Task: estimate the r²SCAN+rVV10 result for the initially bare (110) surface of rutile TiO2 after exchanging 7.8 oxygen atoms per square nanometer for 2 chlorine atoms apiece (lateral cell area of 1.15 nm²) (remark: a rebuilt layer, which a real surface needn't reach; sensitive to the slab's thickness).
Answer: valence band maximum of the slab's upper half relative to vacuum -8.10 eV and conduction band minimum of the slab's upper half relative to vacuum -6.34 eV

Task: estimate the HSE06//r²SCAN+rVV10 result for AlN(10-10), with one NH2 on each top Al and one H on each top N, after replacing 6.5 NH2 per nm² by F (lateral cell area of 0.93 nm²).
Answer: valence band maximum of the slab's upper half relative to vacuum -9.18 eV and conduction band minimum of the slab's upper half relative to vacuum -2.97 eV

Task: estimate the r²SCAN+rVV10 result for α-cristobalite SiO2(101) with 4.9 F per nm², after adsorbing 3.7 HF per nm² (1.63 nm² cell) (remark: a rebuilt layer, which a real surface needn't reach).
Answer: valence band maximum of the slab's upper half relative to vacuum -9.28 eV and conduction band minimum of the slab's upper half relative to vacuum -2.50 eV

Task: estimate the r²SCAN+rVV10 result for β-Si3N4(0001) with 6.0 OH per nm² and 6.0 NH per nm², after exchanging 4.0 OH per nm² for F (lateral cell area of 1.50 nm²) (remark: the starting surface has a lower form).
Answer: valence band maximum of the slab's upper half relative to vacuum -6.41 eV and conduction band minimum of the slab's upper half relative to vacuum -1.07 eV